Computed values

The reaction In-O + HBr → In-Br + H-O of one molecule with one In-O bond in a-In$_{2}$O$_{3}$ (at one 2.07 Å bond picked for a low transition state and for a low product, with the attacked In bonded to 5 O, and the leaving O to 3 In at angles of 93° and 115° to the bond, in the product) was studied in r²SCAN+rVV10 (remark: a learned potential made the glass; other bonds change too; the molecule splits at another bond first; the attacked bond doesn't fully break), where its distance between the attacked In and the leaving O equals 2.16 angstrom, its In–Br distance (attacked atom to the molecule's Br) equals 2.69 angstrom, its distance between the Br of the molecule and the transferred H equals 3.37 angstrom and its d(O_leaving–H_transferred) equals 1.14 angstrom.